compound; symmetry; theory; remark; result; lab value
orthorhombic Zn8SeTe7; Pmm2; PET-OMat-S+D3(BJ) (machine-learned potential); -; lowest ω_opt(Γ) (< 0 if imaginary) 28.15 cm^-1; -
monoclinic Ni3Co2; C2/c; MEAM (force field); -; lowest ω_opt(Γ) (< 0 if imaginary) 157.7 cm^-1; -
Cd2Hg2Se3Te; P3m1; PET-MAD-S 1.6 (machine-learned potential); -; lowest ω_opt(Γ) (< 0 if imaginary) 15.71 cm^-1; -
C6H4Br2O2Te; Pc; rVV10; -; lowest ω_opt(Γ) (< 0 if imaginary) 18.02 cm^-1; -
hexagonal MoRuCo; P6_3/mmc; PET-OMat-S (machine-learned potential); -; lowest ω_opt(Γ) (< 0 if imaginary) 142.5 cm^-1; -
trigonal Ca2Ni3; P-3m1; SevenNet-l3i5 (machine-learned potential); -; lowest ω_opt(Γ) (< 0 if imaginary) 75.47 cm^-1; -
hexagonal Co7AuIn4; P-6m2; PET-OMat-S (machine-learned potential); -; lowest ω_opt(Γ) (< 0 if imaginary) -80.07 cm^-1; -
A-La2O3; -; DFT (PBEsol); -; "lowest ω_opt(Γ) (< 0 if imaginary) 103.9 cm^-1; one-third of the trace of the high-frequency dielectric tensor 4.873; long-wavelength refractive index n∞ averaged over polarisation directions 2.207; birefringence (ne − no) -0.016"; electronic permittivity = 4 (from refractive index squared), refractive index = 1.89 (at 2000 nm)
Sn2Ge7Si; Cm; PET-OMAD-S (machine-learned potential); -; lowest ω_opt(Γ) (< 0 if imaginary) 41.38 cm^-1; -
Ta2Hf5; C2/m; SevenNet-0 (machine-learned potential); -; lowest ω_opt(Γ) (< 0 if imaginary) 52.04 cm^-1; -
orthorhombic CoZn; Pmmn; r2SCAN meta-GGA; doubtful; lowest ω_opt(Γ) (< 0 if imaginary) 130.8 cm^-1; -
monoclinic Cs4NiPtSe4; Cm; SevenNet-l3i5 (machine-learned potential); -; lowest ω_opt(Γ) (< 0 if imaginary) 13.93 cm^-1; -
tetragonal NbRu4Al3; P4/mmm; PET-OMAD-S (machine-learned potential); -; lowest ω_opt(Γ) (< 0 if imaginary) 144.8 cm^-1; -
cubic Ti6Ga2S; Fm-3m; MACE-MPA-0 (machine-learned potential); -; lowest ω_opt(Γ) (< 0 if imaginary) 55.73 cm^-1; -
TiMoNiSi3; Amm2; MACE-MPA-0 (machine-learned potential); -; lowest ω_opt(Γ) (< 0 if imaginary) 113.1 cm^-1; -
triclinic C7H6N4O; P-1; rVV10; -; lowest ω_opt(Γ) (< 0 if imaginary) 51.87 cm^-1; -
tetragonal Al4Co5; I4/mmm; MACE-MPA-0 (machine-learned potential); -; lowest ω_opt(Γ) (< 0 if imaginary) -89.40 cm^-1; -
triclinic C14H4Cl6N4; P-1; HSE06+D3(BJ); -; lowest ω_opt(Γ) (< 0 if imaginary) 44.55 cm^-1; -
Ba3Sr3Pb2SbGe3; C2; DFT (PBEsol); -; lowest ω_opt(Γ) (< 0 if imaginary) 44.22 cm^-1; -
cubic BaSrHgPb; F-43m; DFT-LDA; -; lowest ω_opt(Γ) (< 0 if imaginary) 41.96 cm^-1; -
tetragonal Rb2SCl4; I4/mmm; DFT (PBEsol); -; "lowest ω_opt(Γ) (< 0 if imaginary) 33.50 cm^-1; one-third of the trace of the high-frequency dielectric tensor 2.967; long-wavelength refractive index n∞ averaged over polarisation directions 1.723; birefringence (ne − no) -0.303"; -
KPuCO5; P63/mmc; MACE-MPA-0 (machine-learned potential); -; lowest ω_opt(Γ) (< 0 if imaginary) 34.40 cm^-1; -
tetragonal Lu2NbVO8; I-4m2; MACE-MPA-0 (machine-learned potential); -; lowest ω_opt(Γ) (< 0 if imaginary) 70.90 cm^-1; -
hexagonal Nb6CuP2; P-62m; r2SCAN meta-GGA; -; lowest ω_opt(Γ) (< 0 if imaginary) -79.13 cm^-1; -
Zn2Sc2S2Se3; P-3m1; rev-vdW-DF2; -; lowest ω_opt(Γ) (< 0 if imaginary) -77.74 cm^-1; -
tetragonal Zn2B2SiO7; P-42_1m; SevenNet-0 (machine-learned potential); -; lowest ω_opt(Γ) (< 0 if imaginary) 42.55 cm^-1; -
orthorhombic CrPt5; Cmmm; MACE-MPA-0 (machine-learned potential); -; lowest ω_opt(Γ) (< 0 if imaginary) 89.14 cm^-1; -
orthorhombic Pd4InSn2Sb; Pmm2; HSE06 hybrid DFT; -; lowest ω_opt(Γ) (< 0 if imaginary) 36.48 cm^-1; -
Ta7Ge; Pm-3; PET-OMat-S (machine-learned potential); -; lowest ω_opt(Γ) (< 0 if imaginary) 80.00 cm^-1; -
hexagonal ScAgGa; P-62m; PET-OMat-S (machine-learned potential); -; lowest ω_opt(Γ) (< 0 if imaginary) 78.21 cm^-1; -
hexagonal Mo4NiGaC2; P-6m2; SevenNet-0 (machine-learned potential); -; lowest ω_opt(Γ) (< 0 if imaginary) 49.65 cm^-1; -
rhombohedral Na2MgSnCl6; R3; DFT (PBEsol); -; lowest ω_opt(Γ) (< 0 if imaginary) 72.82 cm^-1; -